At the PBEsol+D3(BJ) level, sodium lithium calcium bromide (NaLiCaBr4) (Cm) shows a ΔE_f of -2.22 eV per atom.

According to DFT-PBEsol, Ta4RhCo intermetallic (P4/mcc) has a ΔE_f of -0.28 eV per atom.

According to DFT-HSE06, VMo intermetallic (P4/nmm) (remark: doubtful: it includes the strain energy of another functional's geometry) has a ΔE_f of -0.11 eV per atom.

According to r2SCAN+D3(BJ)-ATM, BaZn2Bi2 intermetallic (I4/mmm) has a ΔE_f of -0.45 eV per atom.

At the DFT (LDA) level, barium scandium silicide (BaScSi) (P4/nmm) (remark: doubtful: it includes the strain energy of another functional's geometry) shows a ΔE_f of -0.52 eV per atom.

At the SCAN+rVV10 level, BaAu2AgGa (I-4m2) (remark: doubtful: it includes the strain energy of another functional's geometry) shows a ΔE_f of -0.55 eV per atom.

At the SevenNet-0 (machine-learned potential) level, ordered Sn0.5Ge0.5Se0.125S0.125Te0.75 (P-1) shows a ΔE_f of -0.23 eV per atom.

At the MACE-MPA-0 (machine-learned potential) level, Co3OsGa intermetallic (Cm) shows a ΔE_f of 0.04 eV per atom.